First-principles data

When the (110) surface of MnFe2PtNi2 in P4mm (3.7 Å film) is calculated with HSE06 hybrid DFT (remark: not the ground state; doubtful: the cells may be in different spin or electronic states, so their differences needn't come from the stated change), the electronic density of states near the Fermi level (within about 0.2 eV) is 0.209 states/eV per atom, the spin polarisation in the vicinity of the Fermi level is 3.09 % and the largest atomic spin magnetic moment is 4.291 μ_B. We ran SG4 on monoclinic SbP₅ (0 0 1) in P2₁/m (slab thickness = 16.3 Å) and found that its electronic density of states near the Fermi level (within about 0.2 eV) is 0.080 states/eV per atom. When Zn replacing Mg (Zn_Mg) in tetragonal Mg₂HfPd₉ in P4/mmm (1 in every 4 substituted) is calculated with r2SCAN meta-GGA, the ΔE_sub is 0.59 eV. When a nanosheet of monoclinic PbCdBr₂I₂ in C2/m (1-layer slab) is calculated with rVV10, the electron affinity (EA) is 4.14 eV.